First-principles data

With rev-vdW-DF2, we obtain for the loss of one H atom from adsorbed CH$_3$CHCHCH$_2$ to the Mo(110) surface, leaving CH$_2$CHCHCH$_2$* and H* (remark: this method missed its lab check) an activation energy from the adsorbed reactant of 0.32 eV. With rev-vdW-DF2, we obtain for the H-elimination step cyclo[CCH(O)CH$_2$CH$_2$CCHCH$_2$CH$_2$]* → cyclo[CCH(O)CH$_2$CH$_2$CCHCH$_2$CH]* + H* on an Ru(0001) slab (remark: this method missed its lab check) an activation energy from the adsorbed reactant of 0.33 eV. With optB88-vdW//rev-vdW-DF2, we obtain for AlCl2I* → AlCl2* + I* on the Al-terminated Al3Ta(110) surface (remark: the same calculation in rev-vdW-DF2 missed its lab check) an activation energy from the adsorbed reactant of 0.42 eV and a TS energy vs. gas-phase reactant of -2.00 eV. With optB88-vdW//rev-vdW-DF2, we obtain for CHC(C)O* → CCO* + CH* on Rh(211) (remark: the same calculation in rev-vdW-DF2 missed its lab check) an activation energy from the adsorbed reactant of 1.03 eV. With RPBE//rev-vdW-DF2, we obtain for the reaction Ti(CH3)(NH2)Cl3* → Ti(CH3)(NH)Cl3* + H* on N/Ti-terminated TiN(100) an activation energy from the adsorbed reactant of 1.42 eV. Calculations on the reaction SiH2CH3* → SiHCH3* + H* on Si-terminated hexagonal MoSi2(10-11) with RPBE//rev-vdW-DF2 yield an activation energy from the adsorbed reactant of 0.28 eV. Calculations on cyclo[CH(O)CHCHCHCH]* → CHCHCHCHCHO* on Co(0001) with r2SCAN+rVV10//rev-vdW-DF2 (remark: the same calculation in rev-vdW-DF2 missed its lab check) yield an activation energy from the adsorbed reactant of 0.67 eV. With r2SCAN+rVV10//rev-vdW-DF2, we obtain for the SiClF$_2$* → SiF$_2$* + Cl* step on the Ni-terminated δ-Ni$_2$Si(100) slab (axes b < a < c) (remark: the same calculation in rev-vdW-DF2 missed its lab check) an activation energy from the adsorbed reactant of 0.44 eV. With RPBE//rev-vdW-DF2, we obtain for the reaction Cu(CH3N(CH3)CH2CH(CH2)O)* → Cu* + CH3N(CH3)CH2CH(CH2)O* on Al-terminated θ-CuAl2(001) an activation energy from the adsorbed reactant of 0.63 eV. Calculations on the reaction SiCl2OC(CH3)(CHC(CH3)(O))* → SiClOC(CH3)(CHC(CH3)(O))* + Cl* on Si-terminated IrSi(011) (axes b < a < c) with RPBE//rev-vdW-DF2 yield an activation energy from the adsorbed reactant of 0.22 eV. Calculations on SiClCH3* → CH3* + SiCl* on the Si-terminated C49-TiSi2(021) surface (a < c < b) with rev-vdW-DF2 (remark: this method missed its lab check) yield an activation energy from the adsorbed reactant of 1.16 eV. With RPBE//rev-vdW-DF2, we obtain for ScCl* -> Sc* + Cl* on Al$_3$Sc(111) terminated by both Al and Sc (remark: the saddle has no imaginary mode on a rigid slab; the top lies below the separated reactants or products) an activation energy from the adsorbed reactant of 1.06 eV. Calculations on the reaction CH2CNC* → CH2C* + CN* on Ir(111) with RPBE//rev-vdW-DF2 yield an activation energy from the adsorbed reactant of 0.61 eV. Calculations on the reaction Ti(CH3)CpCl2* → TiCpCl2* + CH3* on Al-terminated Al3Ti(110) with optB88-vdW//rev-vdW-DF2 (remark: the same calculation in rev-vdW-DF2 missed its lab check; the barrier may be far too high, as the path may not begin at the reactant's lowest pose; only an estimate, as no saddle converged) yield an activation energy from the adsorbed reactant of 0.39 eV. Calculations on the reaction SiHI2* → SiHI* + I* on Si-terminated NiSi2(111) with RPBE//rev-vdW-DF2 yield an activation energy from the adsorbed reactant of 0.66 eV. With optB88-vdW//rev-vdW-DF2, we obtain for the reaction Ir(CH$_3$C(O)CHC(CH$_2$)O)* → Ir* + CH$_3$C(O)CHC(CH$_2$)O* on Al/Ir-terminated IrAl(110) (remark: the same calculation in rev-vdW-DF2 missed its lab check; an earlier saddle may be higher; the saddle is mainly another motion than the bond's breaking) an activation energy from the adsorbed reactant of 1.26 eV.